First-principles data

r²SCAN-D4//ωB97X-D3(BJ) run on dissociative electron capture by gaseous RuBr₂(CO)₂ to form the RuBr₂(CO)⁻ anion and neutral CO (remark: not checked against measurements) finished: minimum energy thermochemically required for the reaction at 0 K = -1.18 eV
B2GP-PLYP-D3(BJ)//ωB97X-D3(BJ) run on MoS⁺ formation from gas-phase MoSF (e⁻ + MoSF → MoS⁺ + F + 2e⁻) (remark: not checked against measurements; spin-contaminated) finished: minimum energy thermochemically required for the reaction at 0 K = 13.05 eV
PBE0-D3(BJ)//ωB97X-D3(BJ) run on the gas-phase dissociative ionization e⁻ + V(O)H → VH⁺ + O + 2 e⁻ (remark: not checked against measurements) finished: minimum energy thermochemically required for the reaction at 0 K = 13.19 eV
B2GP-PLYP-D3(BJ)//ωB97X-D3(BJ) run on the gas-phase ion-pair formation e⁻ + NMe3 → NMe2⁺ + CH3⁻ + e⁻, parent molecule: trimethylamine (remark: not checked against measurements; a ground state's spin is unsure; the ion is taken intact, though it has a lower isomer) finished: minimum energy thermochemically required for the reaction at 0 K = 12.06 eV
r²SCAN-D4//ωB97X-D3(BJ) run on gas-phase dissociative ionization e⁻ + RuCpH(CO) → RuH(CO) + Cp⁺ + 2 e⁻ (remark: not checked against measurements) finished: minimum energy thermochemically required for the reaction at 0 K = 11.84 eV
r²SCAN-D4//ωB97X-D3(BJ) run on appearance of Cl⁺ from gaseous CF₂Cl under electron impact (co-products: CF₂ + 2 e⁻) (remark: not checked against measurements) finished: minimum energy thermochemically required for the reaction at 0 K = 15.49 eV
ωB97M-V//ωB97X-D3(BJ) run on gas-phase dissociative ionization e⁻ + Mo(CO)(CNMe) → Mo(CNMe)⁺ + CO + 2 e⁻, CNMe: methyl isocyanide (remark: not checked against measurements; a ground state's spin is unsure) finished: minimum energy thermochemically required for the reaction at 0 K = 6.47 eV
ωB97M-V//ωB97X-D3(BJ) run on gas-phase dissociative electron attachment e⁻ + SiF3(NMe2) → SiF2(NMe2)⁻ + F (remark: not checked against measurements) finished: minimum energy thermochemically required for the reaction at 0 K = 5.11 eV
PBE0-D3(BJ)//ωB97X-D3(BJ) run on dissociative attachment process e + RuO₃ → O⁻ + RuO₂ in the gas phase (remark: not checked against measurements) finished: minimum energy thermochemically required for the reaction at 0 K = 2.80 eV
PBE0-D3(BJ)//ωB97X-D3(BJ) run on the gas-phase dissociative ionization e⁻ + S(O)H2 → S(O)H⁺ + H + 2 e⁻ (remark: not checked against measurements) finished: minimum energy thermochemically required for the reaction at 0 K = 12.52 eV
ωB97M-V//ωB97X-D3(BJ) run on the gas-phase dissociative ionization e⁻ + AlHEt2 → AlHEt⁺ + C2H5 + 2 e⁻ (remark: not checked against measurements) finished: minimum energy thermochemically required for the reaction at 0 K = 9.71 eV
r²SCAN-D4//ωB97X-D3(BJ) run on dissociative attachment process e + PtBr₄ → Br⁻ + PtBr₃ in the gas phase (remark: not checked against measurements; a ground state's spin is unsure) finished: minimum energy thermochemically required for the reaction at 0 K = -1.41 eV
r²SCAN-D4//ωB97X-D3(BJ) run on dissociative attachment process e + MoO₂I₂ → I⁻ + MoO₂I in the gas phase (remark: not checked against measurements) finished: minimum energy thermochemically required for the reaction at 0 K = 0.03 eV
PBE0-D3(BJ)//ωB97X-D3(BJ) run on gas-phase dissociative electron attachment e⁻ + Mo(iPrCp)2H2 → Mo(iPrCp)2H + H⁻ (remark: not checked against measurements) finished: minimum energy thermochemically required for the reaction at 0 K = 2.12 eV
PBE0-D3(BJ)//ωB97X-D3(BJ) run on the gas-phase ion-pair formation e⁻ + CrO3 → CrO2⁺ + O⁻ + e⁻ (remark: not checked against measurements) finished: minimum energy thermochemically required for the reaction at 0 K = 12.49 eV
PBE0-D3(BJ)//ωB97X-D3(BJ) run on appearance of Br⁺ from gaseous HfClBr under electron impact (co-products: HfCl + 2 e⁻) (remark: not checked against measurements; includes a large, rough spin-orbit shift) finished: minimum energy thermochemically required for the reaction at 0 K = 16.34 eV